DFT results

crystal  space group  system  method  remark  result
monoclinic hafnia  -  pair made of carbon on the oxygen site and silicon on the hafnium site, O site surrounded by 3 Hf atoms averaging 2.08 Å away, m_tot(q = +3) = 1 μB, m_tot(q = +2) = 0 μB  HSE06 + one-dimensional multiphonon theory  it has rearranged away from the named sites; the host also self-traps holes; the repulsion is overstated; such values missed their lab check badly, and real capture can be far faster  direct multiphonon capture cross-section at 300 K (hole capture at charge +2) 3e-23 cm²; direct multiphonon capture cross-section at 450 K (hole capture at charge +2) 5.7e-22 cm²; direct multiphonon capture coefficient at 300 K (hole capture at charge +2) 2e-16 cm³/s; activation energy of the capture cross-section near 300 K (hole capture at charge +2) 0.19 eV
ZnTe  F-43m  interstitial H, net spin 1 μB at charge 0 and 0 μB at charge -1  HSE06 + one-dimensional multiphonon theory  one charge is never the lowest (negative U); one vibration describes it poorly; from an extrapolated curve; other routes probably dominate; such values missed their lab check badly, and real capture can be far faster  direct multiphonon capture cross-section at 300 K (hole capture at charge -1) 2.7e-15 cm²; direct multiphonon capture cross-section at 150 K (hole capture at charge -1) 2.6e-16 cm²; direct multiphonon capture cross-section at 450 K (hole capture at charge -1) 4.8e-15 cm²; direct multiphonon capture coefficient at 300 K (hole capture at charge -1) 3.6e-08 cm³/s; activation energy of the capture cross-section near 300 K (hole capture at charge -1) 0.05 eV
cubic Y2O3  Ia-3  Sn on Y's site, on the Y site with 6 O neighbours at a mean 2.28 Å, net spin 1 μB at charge 0 and 0 μB at charge -1  r2SCAN + one-dimensional multiphonon theory with HSE06 coupling  one charge is never the lowest (negative U); such values missed their lab check badly, and real capture can be far faster  direct multiphonon capture cross-section at 300 K (electron capture at charge 0) 4.1e-14 cm²
tetragonal rutile stannic oxide  -  ruthenium on the tin site, overall spin moment 3 μB when the defect charge is +1, 2 μB when it is 0  DD-r2SCAN + one-dimensional multiphonon theory with HSE06 coupling  other routes probably dominate; depends on where the coupling is taken; such values missed their lab check badly, and real capture can be far faster  direct multiphonon capture cross-section at 300 K (hole capture at charge 0) 8.9e-22 cm²
molybdenite (molybdenum disulphide)  P63/mmc  vacancy on the sulfur sublattice, overall spin moment 0 μB when the defect charge is 0, 1 μB when it is -1  r2SCAN + one-dimensional multiphonon theory with HSE06 coupling  may be a broken-symmetry spin state; from an extrapolated curve; other routes probably dominate; such values missed their lab check badly, and real capture can be far faster  direct multiphonon capture cross-section at 300 K (electron capture at charge 0) 4.8e-18 cm²
wurtzite AlN  P63mc  Li on Al's site, net spin 3 μB at charge +1 and 2 μB at charge 0, in a metastable form at charge 0  HSE06 + one-dimensional multiphonon theory  the spin is unsure; such values missed their lab check badly, and real capture can be far faster  direct multiphonon capture cross-section at 300 K (hole capture at charge 0) 1.5e-14 cm²; direct multiphonon capture cross-section at 150 K (hole capture at charge 0) 2.2e-14 cm²; direct multiphonon capture cross-section at 450 K (hole capture at charge 0) 1.1e-14 cm²; direct multiphonon capture coefficient at 300 K (hole capture at charge 0) 1.4e-07 cm³/s; activation energy of the capture cross-section near 300 K (hole capture at charge 0) -0.02 eV
4H-silicon carbide  -  pair made of chlorine on the carbon site and hydrogen at an interstitial site, at a hexagonal (h) C lattice site, total spin moment 0 μB in the 0 charge state and 1 μB in the -1 charge state  HSE06 + one-dimensional multiphonon theory  a lower electronic state was found; the carrier changes its orbital on the way; depends on the cell's size; such values missed their lab check badly, and real capture can be far faster  direct multiphonon capture cross-section at 300 K (electron capture at charge 0) 1.4e-16 cm²; direct multiphonon capture cross-section at 150 K (electron capture at charge 0) 8.2e-17 cm²; direct multiphonon capture cross-section at 450 K (electron capture at charge 0) 2.1e-16 cm²; direct multiphonon capture coefficient at 300 K (electron capture at charge 0) 2.8e-09 cm³/s; activation energy of the capture cross-section near 300 K (electron capture at charge 0) 0.03 eV
β-gallium(III) oxide  -  pair made of carbon on the oxygen site and a vacancy on the oxygen sublattice, O sites with 4 Ga ligands, mean bond length 2.01 Å, and 3 Ga ligands, mean bond length 1.87 Å, net spin moment 0 μB when the charge is +2 and 1 μB when it is +1, metastable geometry at charge +1  DD-r2SCAN + one-dimensional multiphonon theory with HSE06 coupling  one charge is never the lowest (negative U); one vibration describes it poorly; from an extrapolated curve; other routes probably dominate; near or past the s-wave limit, so it only shows fast capture; such values missed their lab check badly, and real capture can be far faster  direct multiphonon capture cross-section at 300 K (electron capture at charge +2) 3.1e-12 cm²
cubic indium(III) oxide  -  arsenic on the oxygen site, M_tot = 0 μ_B at q = +5, M_tot = 1 μ_B at q = +4, metastable state at q = +5  DD-r2SCAN + one-dimensional multiphonon theory with HSE06 coupling  it has rearranged away from the named sites; one charge is never the lowest (negative U); an unsure charge correction; one vibration describes it poorly; from an extrapolated curve; other routes probably dominate; such values missed their lab check badly, and real capture can be far faster  direct multiphonon capture cross-section at 300 K (electron capture at charge +5) 4.8e-19 cm²
zinc-blende gallium(III) phosphide  F-43m  native gallium interstitial, overall spin moment 1 μB when the defect charge is 0, 0 μB when it is -1  DD-r2SCAN + one-dimensional multiphonon theory with HSE06 coupling  one charge is never the lowest (negative U); the carrier changes its orbital on the way; from an extrapolated curve; such values missed their lab check badly, and real capture can be far faster  direct multiphonon capture cross-section at 300 K (electron capture at charge 0) 8.6e-16 cm²
hexagonal lanthana  -  antimony on the lanthanum site, overall spin moment 0 μB when the defect charge is 0, 1 μB when it is -1  r2SCAN + one-dimensional multiphonon theory with HSE06 coupling  one charge is never the lowest (negative U); from an extrapolated curve; such values missed their lab check badly, and real capture can be far faster  direct multiphonon capture cross-section at 300 K (electron capture at charge 0) 5.5e-21 cm²
c-silicon  -  pair made of a substitutional boron impurity and a substitutional selenium impurity, overall spin moment 0 μB when the defect charge is +1, 1 μB when it is 0  DD-r2SCAN + one-dimensional multiphonon theory with HSE06 coupling  from an extrapolated curve; other routes probably dominate; such values missed their lab check badly, and real capture can be far faster  direct multiphonon capture cross-section at 300 K (electron capture at charge +1) 1.1e-18 cm²
InGaZnO4 (IGZO)  P2/m  pair made of lithium on the zinc site and a vacancy on the indium sublattice, ordered-cation cell, In site, coordination number 6 (O), d_avg = 2.19 Å, M = 1 μB (q = -1), M = 2 μB (q = -2), metastable at q = -1  HISS + one-dimensional multiphonon theory with HSE06 coupling  may be a broken-symmetry spin state; one charge is never the lowest (negative U); the carrier's state changes on the way, so the curve is extrapolated; the carrier changes its orbital on the way; from an extrapolated curve; such values missed their lab check badly, and real capture can be far faster  direct multiphonon capture cross-section at 300 K (electron capture at charge -1) 2e-20 cm²
diamond-cubic Ge  Fd-3m  Al on Ge's site next to In on Ge's site, net spin 1 μB at charge -1 and 0 μB at charge -2  HISS + one-dimensional multiphonon theory with HSE06 coupling  the pair isn't bound at some charges; such values missed their lab check badly, and real capture can be far faster  direct multiphonon capture cross-section at 300 K (electron capture at charge -1) 6.4e-18 cm²
zinc-blende ZnSe  F-43m  vacancy of Zn, net spin 1 μB at charge -1 and 0 μB at charge -2  HISS + one-dimensional multiphonon theory with HSE06 coupling  from an extrapolated curve; other routes probably dominate; such values missed their lab check badly, and real capture can be far faster  direct multiphonon capture cross-section at 300 K (hole capture at charge -2) 2.6e-15 cm²
wurtzite GaN  P63mc  Sc on Ga's site next to interstitial N, net spin 1 μB at charge 0 and 0 μB at charge -1  HSE06 + one-dimensional multiphonon theory  other routes probably dominate; depends on where the coupling is taken; such values missed their lab check badly, and real capture can be far faster  direct multiphonon capture cross-section at 300 K (hole capture at charge -1) 1.5e-20 cm²; direct multiphonon capture cross-section at 150 K (hole capture at charge -1) 9e-21 cm²; direct multiphonon capture cross-section at 450 K (hole capture at charge -1) 4.8e-20 cm²; direct multiphonon capture coefficient at 300 K (hole capture at charge -1) 1.5e-13 cm³/s; activation energy of the capture cross-section near 300 K (hole capture at charge -1) 0.05 eV
low quartz (silicon dioxide)  -  pair made of carbon on the silicon site and a vacancy on the oxygen sublattice, M_tot = 0 μ_B at q = 0, M_tot = 1 μ_B at q = -1, metastable state at q = -1  HSE06 + one-dimensional multiphonon theory  from an extrapolated curve; such values missed their lab check badly, and real capture can be far faster  direct multiphonon capture cross-section at 300 K (electron capture at charge 0) 7.8e-19 cm²; direct multiphonon capture cross-section at 150 K (electron capture at charge 0) 6.1e-22 cm²; direct multiphonon capture cross-section at 450 K (electron capture at charge 0) 1.4e-17 cm²; direct multiphonon capture coefficient at 300 K (electron capture at charge 0) 1.3e-11 cm³/s; activation energy of the capture cross-section near 300 K (electron capture at charge 0) 0.21 eV
rutile TiO2  P42/mnm  Cr on Ti's site, net spin 1 μB at charge +1 and 2 μB at charge 0  HISS + one-dimensional multiphonon theory with HSE06 coupling  depends on the cell's size; the host also self-traps holes; other routes probably dominate; such values missed their lab check badly, and real capture can be far faster  direct multiphonon capture cross-section at 300 K (hole capture at charge 0) 4.1e-18 cm²
monoclinic zirconium dioxide  -  strontium on the zirconium site, M_tot = 2 μ_B at q = +2, M_tot = 1 μ_B at q = +1, metastable state at q = +1  DD-r2SCAN + one-dimensional multiphonon theory with HSE06 coupling  the same atoms are lower as another defect; the host also self-traps holes; from an extrapolated curve; such values missed their lab check badly, and real capture can be far faster  direct multiphonon capture cross-section at 300 K (hole capture at charge +1) 1.2e-16 cm²
cubic gallium(III) arsenide  -  pair made of a vacancy on the gallium sublattice and hydrogen at an interstitial site, overall spin moment 1 μB when the defect charge is -1, 0 μB when it is -2  r2SCAN + one-dimensional multiphonon theory with HSE06 coupling  from an extrapolated curve; other routes probably dominate; such values missed their lab check badly, and real capture can be far faster  direct multiphonon capture cross-section at 300 K (hole capture at charge -2) 3.5e-16 cm²